First-principles data

compound	case	theory	remark	Cl–Ga bond length [Å]	Cl–Hf(surf) bond length [Å]	height relative to the topmost heavy atom of the surface before adsorption [Å]
amorphous HfO2 surface at a coverage of 6.7 OH per nm²	Cl atom (bonded to Ga, and to Hf of the surface) of intact adsorbed GaCl3, coverage 0.84 per nm²	r2SCAN+rVV10	one small patch, and a learned potential made the glass; a bond of the surface opens	2.21	3.05	-0.9